Calculated properties

Au2AgIn intermetallic in C2/m
functional: PBEsol
⟨d⟩ from the In site to its 12 NNs: 2.932 Å

nickel indium antimonide (Ni4InSb) in C2/m
functional: r2SCAN
⟨d⟩ from the In site to its 12 NNs: 2.729 Å